Computed values

Calculations on the Ni-Pd-Pt compound NiPdPt₂ (space group P4/mmm) with r2SCAN meta-GGA yield a reflectance at 450 nm of 64 %, a reflectance at 550 nm of 71 %, a reflectance at 633 nm of 75 % and a reflectance at 650 nm of 75 %.
Calculations on Fe3Sb(PO4)6 (space group R3) with r²SCAN+U yield a plasma frequency ωp of 0.51 eV, a √⟨v_F²⟩ of 0.81 ×10⁵ m/s, a product of resistivity and mean free path of 169 ×10⁻¹⁶ Ω m², an ωp,min of 0.33 eV, a largest principal value of ωp of 0.75 eV and a figure of merit ρλ along the optimal transport axis of 84.6 ×10⁻¹⁶ Ω m².
Calculations on the Fe-Rh-Cu compound Fe₃Rh₄Cu (space group R-3m) with r2SCAN meta-GGA yield a bulk modulus B0 of 216 GPa.
Calculations on Ni₈SbAs₂ (space group C2/m) with r2SCAN meta-GGA yield a Re(ε) at 633 nm of -3.6 and an ε2 at 633 nm of 20.